DFT results

GGA-PBEsol gives a (100) slab of NiRh (I4$_1$/amd) (3.6 Å film) an electronic DOS in a window of about ±0.2 eV centered on the Fermi energy of 2.045 states/eV per atom, an electron spin polarization in an energy window around E$_F$ of -27.27 % and a largest single-site spin moment (m$_{max}$) of 0.687 μ_B. HSE12s predicts that a (010) slab of Sn$_3$InIr$_2$Ca$_2$ (Cm) (10.8 Å film) has an electronic DOS in a window of about ±0.2 eV centered on the Fermi energy of 0.484 states/eV per atom. GGA-PBEsol gives a (100)-cut slab of GaCu$_2$Ca$_2$ (about 8 Å thick, with Cd for the outermost Ca) an electronic DOS in a window of about ±0.2 eV centered on the Fermi energy of 0.545 states/eV per atom. r²SCAN predicts that a (10$\bar{1}$0) slab of AgPd$_2$RhSc$_4$ (R$\bar{3}$m) (5.3 Å film) has an electronic DOS in a window of about ±0.2 eV centered on the Fermi energy of 0.733 states/eV per atom. HSE gives a (001) slab of Ti$_2$As (Pnma) (8.1 Å film) an electronic DOS in a window of about ±0.2 eV centered on the Fermi energy of 0.497 states/eV per atom. r²SCAN predicts that a (001) slab of AlCuTi$_2$ (P2$_1$/m) (22.5 Å film) has an electronic DOS in a window of about ±0.2 eV centered on the Fermi energy of 1.003 states/eV per atom. SCAN+rVV10 gives a (110) slab of rutile molybdenum dioxide (13.9 Å film) an electronic DOS in a window of about ±0.2 eV centered on the Fermi energy of 0.426 states/eV per atom. HSE gives a (100)-cut slab of Nb$_2$ZrC$_2$ (about 10 Å thick (on the ordered crystal's own axes)) an electronic DOS in a window of about ±0.2 eV centered on the Fermi energy of 0.295 states/eV per atom.